AgCuCr$_{2}$SbS$_{6}$ (C2) | DFT (r2SCAN) | formation energy per atom -0.59 eV atom⁻¹
Ni$_{2}$Pt$_{4}$Fe$_{3}$ (C2/m) | DFT-PBEsol | formation energy per atom -0.17 eV atom⁻¹
In$_{8}$Pt$_{3}$PdZr$_{4}$ (I4/mmm) | PET-OMat-S (machine-learned potential) | formation energy per atom -0.40 eV atom⁻¹
Zn$_{3}$Ca$_{2}$ (Immm) | DFT-PBEsol | formation energy per atom -0.25 eV atom⁻¹
PoGa2Se4 (I4/m) | PET-MAD-S 1.6 (machine-learned potential) | formation energy per atom -0.53 eV atom⁻¹
Nb$_{2}$C (Pnma) | vdW-DF3-opt1 | formation energy per atom -0.56 eV atom⁻¹; vs experiment: Nb2C (hexagonal): formation enthalpy = -186.2 kJ/mol, or -0.6433 eV/atom (298 K)
Ba2Pt2Au2BiAsSb2 (Pm) | DFT (LDA) (remark: doubtful: it includes the strain energy of another functional's geometry) | formation energy per atom -0.70 eV atom⁻¹
SnZr$_{3}$ (Pmmn) | DFT (r2SCAN) | formation energy per atom -0.39 eV atom⁻¹
PdRh$_{4}$Ta$_{5}$ (P4/mmm) | MACE-MPA-0 (machine-learned potential) | formation energy per atom -0.45 eV atom⁻¹
CoMnCaBaO$_{5}$ (I4/mmm) | N12 (remark: doubtful: it includes the strain energy of another functional's geometry) | formation energy per atom -1.95 eV atom⁻¹
ZrGaSe (P4/nmm) | rev-vdW-DF2 (remark: doubtful: it includes the strain energy of another functional's geometry) | formation energy per atom -1.00 eV atom⁻¹
ordered Cd$_{0.25}$Hg$_{0.75}$O (Pm) | rev-vdW-DF2 | formation energy per atom -0.56 eV atom⁻¹
NbHf$_{8}$C$_{6}$ (C2/m) | hybrid DFT (HSE06) (remark: doubtful: it includes the strain energy of another functional's geometry) | formation energy per atom -0.85 eV atom⁻¹
Mo$_{3}$BaSe$_{3}$ (P6$_{3}$/m) | DFT-PBEsol | formation energy per atom -0.86 eV atom⁻¹
ZnMg$_{5}$O$_{6}$ (P$\bar{4}$m2) | DFT (r2SCAN) | formation energy per atom -2.63 eV atom⁻¹
AlAuTa$_{2}$ (P4/mmm) | BEEF-vdW | formation energy per atom -0.13 eV atom⁻¹
La2WMoC3 (Cm) | rev-vdW-DF2 (remark: doubtful: it includes the strain energy of another functional's geometry) | formation energy per atom -0.23 eV atom⁻¹
BiSb$_{7}$S$_{12}$ (Pm) | MS1 (remark: doubtful: it includes the strain energy of another functional's geometry) | formation energy per atom -0.22 eV atom⁻¹
FeCoPt2 (Cm) | DFT (r2SCAN) (remark: doubtful: it includes the strain energy of another functional's geometry) | formation energy per atom -0.20 eV atom⁻¹
Ga4Al3P3As4 (R3m) | AM05 (remark: doubtful: it includes the strain energy of another functional's geometry) | formation energy per atom -0.39 eV atom⁻¹
Sr3Pd4Bi2Sb2 (P-3m1) | optB88-vdW (remark: doubtful: it includes the strain energy of another functional's geometry) | formation energy per atom -0.73 eV atom⁻¹
Mo$_{6}$VNb$_{5}$Si$_{4}$ (C2) | hybrid DFT (HSE06) | formation energy per atom -0.49 eV atom⁻¹
Y$_{3}$Ca$_{3}$P$_{3}$TeS$_{2}$ (Cm) | DFT (r2SCAN) | formation energy per atom -1.98 eV atom⁻¹
GaSrP (Pnma) | DFT-PBEsol | formation energy per atom -0.83 eV atom⁻¹